We ran DFT (PBEsol) on P substituting for C (P_C) in LiC (space group Immm) (on 1 of 16 sublattice sites) and found that its lattice constant a is 3.586 Å, its lattice constant b is 4.881 Å, its lattice constant c is 5.370 Å, its mean distance from the doped site to its nearest neighbour is 1.629 Å and its change in volume per atom is 3.100 %.

We ran DFT (r2SCAN) on Ti substituting for Hf (Ti_Hf) in HfZrCN (space group P3m1) (on 1 of 9 sublattice sites) and found that its lattice constant a is 3.196 Å, its lattice constant c is 5.515 Å, its mean distance from the doped site to its 6 nearest neighbours is 2.263 Å and its change in volume per atom is -0.831 %.